First-principles data

r2SCAN+D3(BJ) gives As2SSe2 (R-3m) (+1.2% uniaxial strain along [11-20]) an energy difference ΔE with respect to the unstrained lattice of 1.089 meV atom⁻¹ and a tension-positive uniaxial stress of 1.338 GPa.
DFT (r2SCAN) predicts that Pt4Ag2InGa (P4/mmm) (+2% biaxial strain in the (001) plane, other dimensions held) (remark: doubtful) has an energy difference ΔE with respect to the unstrained lattice of 13.22 meV atom⁻¹.
DFT-PBEsol predicts that Cs2InF5 (P4/mmm, tetragonal) (-1.5% isotropic strain within the (001) plane) has an energy difference ΔE with respect to the unstrained lattice of 1.203 meV atom⁻¹ and an avg. in-plane stress (+ = tension) of -0.514 GPa.
PET-OMAD-S (machine-learned potential) predicts that MgCo2BiO6 (R3) (-3% biaxial strain in the (0001) plane) has an energy difference ΔE with respect to the unstrained lattice of 19.97 meV atom⁻¹ and an avg. in-plane stress (+ = tension) of -10.70 GPa.
GFN1-xTB (tight binding) predicts that MoPd7 (I4/mmm, tetragonal) ((100)-plane biaxial strain: -2.25%, cell clamped out of plane) has an energy difference ΔE with respect to the unstrained lattice of 16.15 meV atom⁻¹ and an avg. in-plane stress (+ = tension) of -7.885 GPa.
PET-MAD-S 1.6 (machine-learned potential) gives InGa3PSb3 (Amm2, orthorhombic) (+1.5% isotropic strain within the (100) plane) an energy difference ΔE with respect to the unstrained lattice of 4.205 meV atom⁻¹ and an avg. in-plane stress (+ = tension) of 1.563 GPa.
PET-OMAD-S (machine-learned potential) predicts that Ba2CuP2 (Cmc21, orthorhombic) (applied [100]–[001] shear of +1.5%) has an energy difference ΔE with respect to the unstrained lattice of 0.106 meV atom⁻¹ and a shear component of the stress tensor of 0.167 GPa.
MACE-MPA-0+D3(BJ) (machine-learned potential) predicts that VTe (Cmcm) (+2% biaxial strain in the (001) plane) has an energy difference ΔE with respect to the unstrained lattice of 5.883 meV atom⁻¹ and an avg. in-plane stress (+ = tension) of 2.363 GPa.
EAM (force field) predicts that Co4Ni3Cu (P2/m) (+2% uniaxial strain along [010], other dimensions held) has an energy difference ΔE with respect to the unstrained lattice of 3.827 meV atom⁻¹ and a tension-positive uniaxial stress of 5.282 GPa.
PET-OMAD-S (machine-learned potential) gives Hf3Ti3CoSeS (P-6) (+1.6% biaxial strain in the (0001) plane) an energy difference ΔE with respect to the unstrained lattice of 4.934 meV atom⁻¹ and an avg. in-plane stress (+ = tension) of 3.196 GPa.
DFT-PBEsol predicts that SiGe3N4O2 (P1) (+4.5% biaxial strain in the (001) plane, other dimensions held) (remark: doubtful: two programs disagree under PBEsol) has an energy difference ΔE with respect to the unstrained lattice of 42.05 meV atom⁻¹.
DFT-PBEsol gives zircon-type HfSiO4 (-0.5% isotropic strain within the (001) plane) an energy difference ΔE with respect to the unstrained lattice of 0.779 meV atom⁻¹ and an avg. in-plane stress (+ = tension) of -2.097 GPa.
rev-vdW-DF2 predicts that Ti2I5Br (Amm2) (+3% biaxial strain in the (001) plane, other dimensions held) (remark: doubtful: two programs disagree under rev-vdW-DF2) has an energy difference ΔE with respect to the unstrained lattice of 6.076 meV atom⁻¹.
DFT (r2SCAN) predicts that CrSi (P213, cubic) (+3% isotropic strain within the (110) plane) (remark: doubtful) has an energy difference ΔE with respect to the unstrained lattice of 28.18 meV atom⁻¹.
PBEsol+D3(BJ) gives cubic LaAlO3 (Pm-3m, cubic) (+2% isotropic strain within the (001) plane) an energy difference ΔE with respect to the unstrained lattice of 10.67 meV atom⁻¹ and an avg. in-plane stress (+ = tension) of 7.774 GPa.
DFT (r2SCAN) gives triclinic CaGe2O5 (-0.75% isotropic strain within the (001) plane) an energy difference ΔE with respect to the unstrained lattice of 1.306 meV atom⁻¹ and an avg. in-plane stress (+ = tension) of -2.093 GPa.
r2SCAN+D3(BJ) gives GeAsSe (Pnna, orthorhombic) (+0.75% isotropic strain within the (001) plane) an energy difference ΔE with respect to the unstrained lattice of 0.812 meV atom⁻¹ and an avg. in-plane stress (+ = tension) of 0.716 GPa.
DFT-PBEsol predicts that Ba3Mg2Cu2As4 (P-3m1, trigonal) ([11-20] axis strained by +2%, remaining dimensions unchanged) has an energy difference ΔE with respect to the unstrained lattice of 3.137 meV atom⁻¹ and a tension-positive uniaxial stress of 2.008 GPa.
PET-OMat-S (machine-learned potential) predicts that Mn2SiGe (P21, monoclinic) (-1.6% isotropic strain within the (001) plane) has an energy difference ΔE with respect to the unstrained lattice of 5.517 meV atom⁻¹ and an avg. in-plane stress (+ = tension) of -4.692 GPa.
DFT (r2SCAN) gives ZnGa2O4 spinel (uniaxial strain ∥ [001]: +1.6%) an energy difference ΔE with respect to the unstrained lattice of 1.272 meV atom⁻¹ and a tension-positive uniaxial stress of 2.527 GPa.
CHGNet 0.3.0+D3(BJ) (machine-learned potential) predicts that FeSi2 (Cmce) (-3% biaxial strain in the (010) plane) has an energy difference ΔE with respect to the unstrained lattice of 15.30 meV atom⁻¹ and an avg. in-plane stress (+ = tension) of -7.228 GPa.
DFT-PBEsol gives AgGa2PSe2 (I-4m2, tetragonal) ((001)-plane biaxial strain: +1%, cell clamped out of plane) an energy difference ΔE with respect to the unstrained lattice of 1.772 meV atom⁻¹ and an avg. in-plane stress (+ = tension) of 1.351 GPa.
GFN1-xTB (tight binding) predicts that B5PAs3Sb (R3m, rhombohedral) (+2% isotropic strain within the (10-10) plane) has an energy difference ΔE with respect to the unstrained lattice of 11.54 meV atom⁻¹ and an avg. in-plane stress (+ = tension) of 6.604 GPa.
DFT-PBEsol predicts that Ga2AlAs3 (Cmc21, orthorhombic) (uniaxial strain ∥ [100]: -1%) has an energy difference ΔE with respect to the unstrained lattice of 0.814 meV atom⁻¹ and a tension-positive uniaxial stress of -1.116 GPa.